DFT results

[DFT-r2SCAN] AgTaS3 (space group Cmcm), neutral Ta vacancy, Ta-rich: formation energy before relaxation = 8.20 eV, change in total magnetic moment = 0.0 μ_B
[DFT-r2SCAN] MnGaGe (manganese gallium germanide) (space group P4/nmm), neutral Ga vacancy, Ga-rich: formation energy before relaxation = 1.18 eV, change in total magnetic moment = 0.0 μ_B
[DFT-r2SCAN] ordered TiGe1.5Si0.5 (space group Pmma), neutral Si vacancy, Si-rich: formation energy before relaxation = 0.80 eV, change in total magnetic moment = 0.0 μ_B
[DFT-r2SCAN] Zr-Al compound Zr2Al3 (space group Fdd2), neutral Zr vacancy, Zr-rich: formation energy before relaxation = 3.94 eV, change in total magnetic moment = 0.0 μ_B
[r2SCAN+rVV10] ordered Sb2Se1.5S1.5 (space group P2_1/m), neutral S vacancy, in the sulfur-rich limit, 2e position at fractional coordinates 0.38, 0.25, 0.05: formation energy before relaxation = 1.94 eV, change in total magnetic moment = 0.0 μ_B
[DFT-r2SCAN] ordered CuGa0.5Al0.5O2 (space group P-3m1), neutral Ga vacancy, Ga-rich: formation energy before relaxation = 7.65 eV, change in total magnetic moment = 3 μ_B
[DFT-r2SCAN] PdSn3 (space group Cmce), neutral Pd vacancy, Pd-rich: formation energy before relaxation = 1.75 eV, change in total magnetic moment = 0.0 μ_B
[DFT-r2SCAN] Sr11Mg2Si10 (strontium magnesium silicide) (space group C2/m), neutral Mg vacancy, Mg-rich: formation energy before relaxation = 2.11 eV, change in total magnetic moment = 0.2 μ_B